Simulation summary

We ran HSE06 on r2SCAN geometries on an O atom (neighbours Ga at 1.81 Å (which has 4 O), Ga at 1.89 Å (4 O), In at 2.18 Å (6 O); 2.69 Å from the defect) at an O vacancy (charge +1; the missing O was bonded to 2 Ga and 1 Zn; nearest metals Ga at 1.8 Å, Ga at 1.8 Å, Zn at 2.2 Å, Ga at 3.2 Å and In at 3.4 Å) in amorphous InGaZnO4 of low density (5.24 g/cm³) (remark: not checked against measurements; a learned potential made the glass; this form is never the stable one in HSE06) and found that its oxygen-17 isotropic hyperfine coupling (HFC) is -51.5 MHz, its smallest-magnitude ¹⁷O A-tensor principal component is -39.8 MHz, its ¹⁷O hyperfine principal value (intermediate in magnitude) is -40.0 MHz and its ¹⁷O hyperfine tensor eigenvalue of greatest magnitude is -74.9 MHz.